DFT results

r2SCAN+U and HSE06 predicts that PbNiSe2O6 (Cmc21) (remark: signs depend on the cell's orientation) has a piezo constant e15 of 1.68 C/m2, a piezo constant e24 of 0.62 C/m2, a piezo constant e31 of 0.15 C/m2, a piezo constant e32 of 0.26 C/m2 and a piezo constant e33 of 0.14 C/m2.
DFT (r2SCAN) gives langasite-type Ga5La3GeO14 a % change in a per 1% change in cell volume of 0.38 and a percentage change in lattice constant c for a volume change of 1% of 0.25.
r2SCAN + SOC predicts that conduction-band electrons in AgErSi (P-62m) (remark: The undoped crystal's own electrons and holes change the coefficient by 10 μV/K or more up to 10²⁰ per cm³ at 300 K, up to 10²¹ at 600 K and up to 10²¹ at 900 K, and the second set's often at heavier doping and lower temperature too. Those values hang on the overlap, and on giving electrons and holes the same relaxation time. r2SCAN can close a real gap. In the DFT code and without spin-orbit coupling, HSE06 gives these bands no gap) has a maximum S²σ/τ at room temperature of 1.7 ×10¹⁰ W/(m K² s), a maximum S²σ/τ at 600 K of 4.6 ×10¹⁰ W/(m K² s) and a maximum S²σ/τ at 900 K of 7.3 ×10¹⁰ W/(m K² s).
r2SCAN+rVV10 gives BiAgCaBa (F-43m) a single-axis rms displacement u_rms (Ba, 0 K) of 0.042 Å, a single-axis rms displacement u_rms (Ca, 0 K) of 0.062 Å, a single-axis rms displacement u_rms (Ag, 0 K) of 0.059 Å and a single-axis rms displacement u_rms (Bi, 0 K) of 0.038 Å.